An Al dopant on a Ti site in pre-perovskite lead titanium oxide was studied in r2SCAN, where its defect's Huang-Rhys factor equals 26.8 and its room-temperature width of the emission band equals 0.61 eV.
Within the study of a defect (r2SCAN, along one configuration coordinate), a Si dopant on a vanadium site in scheelite thulium orthovanadate is found to have a defect's Huang-Rhys factor of 17.6.
A Te dopant on an I site in trigonal NaSr8N4I5 (P-3m1) was studied in the study of a defect (r2SCAN+rVV10, along one configuration coordinate), where its defect's Huang-Rhys factor equals 10.2.